Calculated properties

- CH3CHOH adsorbed on Ru(0001) precovered with 1.9 chd per nm², 1.59 nm² cell, chd: 1,3-cyclohexadiene: rev-vdW-DF2 (remark: this method missed its lab check on clean surfaces; the clean surface's cell may differ in width) change in adsorption energy from the clean surface (positive if weaker) 0.14 eV